Formula, Space group, Theory, Result
orthorhombic PbB2S4, Cccm, r²SCAN shifted to the HSE06 gap, absorption threshold for vertical transitions at α = 1 μm⁻¹ 3.39 eV; theoretical energy difference ΔE (absorption onset minus band gap) 0.58 eV; absorption threshold for vertical transitions at α = 10 μm⁻¹ 3.53 eV; α_direct at λ = 589 nm 0.00 per μm; ideal solar cell efficiency for a 0.5 μm thick absorber with direct absorption only 1.8 %
monoclinic VCrF5, C2/c, r²SCAN+U, energy separation to the next valence band of the same spin 0.09 eV